According to r2SCAN meta-GGA, an O atom (bonded to 1 In, 1 Ga and 1 Zn; 2.75 Å from the defect) at interstitial H (charge -1; as H on metal; nearest metals Ga at 1.6 Å, Ga at 2.2 Å, In at 2.2 Å, Ga at 2.8 Å and Zn at 3.0 Å) in amorphous InGaZnO4 (cooled at 270 K/ps) (remark: not checked against measurements; a learned potential made the glass; usually not the lowest form at this charge; without the cell's charged background, about 0.2 eV higher per unit of positive charge; with the core hole its sign may differ) has a ΔE_B(O 1s, initial state) with respect to the pristine-film O average of -0.69 eV and an O 1s binding energy shift without final-state effects, relative to the same atom in the absence of the defect of -0.06 eV.
According to r2SCAN meta-GGA, an O atom (neighbours Ga at 1.90 Å (which has 4 O), Ga at 2.04 Å (5 O), Zn at 2.05 Å (4 O); 2.38 Å from the defect) at an O vacancy (charge +2; the missing O was bonded to 2 In, 1 Ga and 1 Zn; nearest metals In at 2.1 Å, Ga at 2.2 Å, Zn at 2.5 Å, Zn at 3.6 Å and In at 3.6 Å) in a-In–Ga–Zn–O with cation ratio In:Ga:Zn = 1:3:2 (remark: not checked against measurements; a learned potential made the glass; without the cell's charged background, about 0.2 eV higher per unit of positive charge; with the core hole its sign may differ) has a ΔE_B(O 1s, initial state) with respect to the pristine-film O average of 0.34 eV and an O 1s binding energy shift without final-state effects, relative to the same atom in the absence of the defect of 0.66 eV.